* diamond cubic Si (space group Fd-3m): HSE06+D3 theoretical band gap E$_g$ 1.09 eV [experiment: band gap 1.1 eV (diamond structure, 0 K)]
* Ag$_2$GeMgTe$_4$ (space group I$\bar{4}$): r2SCAN+rVV10 theoretical band gap E$_g$ 0.63 eV
* BaP$_2$Si (space group C2/c): hybrid DFT (HSE06) theoretical band gap E$_g$ 1.44 eV
* O$_5$SiW (space group C2/c): hybrid DFT (HSE06) theoretical band gap E$_g$ 3.91 eV